crystal & case & functional & remark & base-10 logarithm of the rate constant (s⁻¹) at 800 °C, with the adsorbed state as the initial state & base-10 logarithm of the rate constant (s⁻¹) at 1000 °C, with the adsorbed state as the initial state \\
\hline
clean Si(001) 2×1 & reaction SiH3CH3(g) → SiH2CH3* + H* (dissociative adsorption; SiH2CH3 goes to the C atom and H to the Si atom) at the two atoms of one dimer (bare Si and bare C), periodic surface cell, 2.36 nm² & transition-state theory on rev-vdW-DF2//r2SCAN+rVV10 & r2SCAN+rVV10 missed its lab check on barriers & 11.2 & 11.3 \\